Crystal	Symmetry	System	Functional	Remark	net spin moment [μB/atom]
B2 MnPd	Pm-3m	-	optB88-vdW	not the ground state	2.20
tetragonal NiO	P4/mmm	in the SnO lattice	rev-vdW-DF2	-	0.57
cubic FeCr₂Te₄	Fd-3m	-	HSE	-	0.33
tetragonal Ni₃Cu	I4/mmm	+3% uniaxial strain parallel to [110]	GGA-PBE	-	0.39
Fe3CoPd3	Cm	on the lattice of Fe3CoNi3	GGA-PBEsol	-	1.33
orthorhombic Cs₂Cu₃MnO₄	Ibam	-	r²SCAN	-	0.60
tetragonal HfCoNiSi₂	I-4m2	-	r²SCAN	-	0.24
hexagonal CuSc₂PbO₆	P-6m2	-	GGA-PBE	-	0.03